Computed values

Q: What does r²SCAN give for a single Cl-for-O substitution in an amorphous oxide with cation composition In:Ga:Zn = 4:1:1 (O site with bonds of 2.00 Å to Ga, 2.07 Å to Zn, and 2.27 and 2.30 Å to In before substitution) (remark: a learned potential made the glass; not checked against measurements; one site in one model)?
A: The reaction energy for filling the oxygen vacancy with ½Cl<sub>2</sub> (charge state +2 → +1, Fermi level at the CBM, negative if favorable) is -1.13 eV.

Task: estimate the r²SCAN result for the N-for-O substitution in amorphous Ga-Zn oxide with 5 Ga to every 1 Zn (O site, d(Ga–O) = 1.84, 1.88, 1.90 Å in the defect-free cell) (remark: a learned potential made the glass; not checked against measurements, and a related check on crystals missed; one site in one model).
Answer: reaction energy for filling the oxygen vacancy with ½N<sub>2</sub> (charge state 0 → -1, Fermi level at the CBM, negative if favorable) -1.00 eV and reaction energy for filling the oxygen vacancy with ½N<sub>2</sub> (charge state +2 → -1, Fermi level at the CBM, negative if favorable) -1.82 eV

Q: What does r²SCAN give for N on O's site in amorphous In-Ga oxide (In:Ga = 1:2) (at an O site originally bonded to Ga at 1.94 Å, Ga at 1.97 Å, In at 2.19 Å) (remark: a learned potential made the glass; not checked against measurements, and a related check on crystals missed; one site in one model)?
A: The reaction energy for filling the oxygen vacancy with ½N<sub>2</sub> (charge state +2 → -1, Fermi level at the CBM, negative if favorable) is 1.76 eV.

Q: What does HSE give for the Cl-for-O substitution in amorphous Ga-Zn oxide with 2 Ga to every 1 Zn (average over 3 sites with 2 Ga and 1 Zn in the first shell of the replaced oxygen) (remark: a learned potential made the glass; not checked against measurements)?
A: The reaction energy for filling the oxygen vacancy with ½Cl<sub>2</sub> (charge state 0 → +1, Fermi level at the CBM, negative if favorable) is -1.37 eV.

Task: estimate the HSE06 (relaxed in HSE06) result for F on O's site in amorphous InGaZnO4 of low density (5.24 g/cm³) (at an O site originally bonded to Zn at 1.99 Å, Zn at 2.00 Å, In at 2.05 Å, In at 2.16 Å) (remark: a learned potential made the glass; not checked against measurements; one site in one model; includes a lasting rearrangement of the glass).
Answer: reaction energy for filling the oxygen vacancy with ½F<sub>2</sub> (charge state 0 → +1, Fermi level at the CBM, negative if favorable) -4.27 eV and reaction energy for filling the oxygen vacancy with ½F<sub>2</sub> (charge state +2 → +1, Fermi level at the CBM, negative if favorable) -4.81 eV

Task: estimate the r²SCAN result for a single F-for-O substitution in an amorphous oxide with cation composition In:Ga:Zn = 2:3:1 (O site, original bond lengths Ga–O 1.91 Å, Zn–O 1.95 and 1.98 Å, In–O 2.20 Å) (remark: a learned potential made the glass; not checked against measurements; one site in one model; a lower form of another sort isn't counted).
Answer: reaction energy for filling the oxygen vacancy with ½F<sub>2</sub> (charge state 0 → +1, Fermi level at the CBM, negative if favorable) -4.40 eV and reaction energy for filling the oxygen vacancy with ½F<sub>2</sub> (charge state +2 → +1, Fermi level at the CBM, negative if favorable) -4.81 eV